First-principles data

We ran r²SCAN+U on O18Rh11V in P-3 and found that its computed energy band gap is 1.0 eV.

We ran HSE on ordered MgSe0.5S0.5 in R-3m and found that its computed energy band gap is 2.9 eV.